strontium palladium phosphide SrPd2P4 [I4/mmm] by PBEsol => volume per atom 19.0 Å³/atom
Ba4PbAt4 [C2/m], (001) facet, 10.6 Å slab by HSE06 => mean nearest-neighbour distance 3.485 angstrom, vertical distance between the film's topmost and bottommost nuclei 8.847 angstrom, closest atom–atom distance 3.333 angstrom
indium aluminum antimonide InAl5Sb6 [Cm], Te(Sb) defect (site 6 of 6), sublattice concentration 1/18 by r2SCAN => calculated largest energy gap near the Fermi level 1.053 eV, calculated energy gap between occupied and unoccupied states 0.000 eV
Ni2SeS3, V(Ni)[0] defect (next to 6 S) in a sheet, 36-atom supercell, elemental reference states by r2SCAN => formation energy 2.92 eV
Be2Cl3I [Cm], Ga(Be) defect, sublattice concentration 1/12 by rev-vdW-DF2 => net spin magnetic moment per cell 1 μB, maximum site-projected spin moment 0.340 μB
scandium bismuth selenide Sc2BiSe [R-3m], (10-10) facet, 5.7 Å slab by PBEsol => workfunction 3.65 eV
K5H4F [Immm], (100) facet, 7.8 Å slab by r2SCAN => EA 0.45 eV
scandium niobium carbide ScNbC2 [P63/mmc], (11-20) facet, 4.8 Å slab by r2SCAN => surface energy γ 2.93 J/m^2
orthorhombic Ta3N5, Re(Ta) defect (site 2 of 2), sublattice concentration 1/18 by r2SCAN => net spin magnetic moment per cell 2 μB, maximum site-projected spin moment 0.878 μB
Ca3Pd2In3Ge [P-62m] by vdW-DF-cx => calculated bandgap energy 0.00 eV
Zr6MoW3 [Amm2] by PBEsol (remark: doubtful: it relaxed to a cell whose proportions differ from the given one's by over 8%) => electronic density of states near the Fermi level (within about 0.4 eV) 1.411 states/eV per atom, formation energy referenced to the I4/mmm phases of Zr3W2 and Zr3Mo2 0.710 meV/atom
Ba2Mg4Sn3Bi intermetallic [P-4m2], V(Mg)[0] defect (site 2 of 3), 30-atom supercell, elemental reference states by PBEsol => formation energy 1.74 eV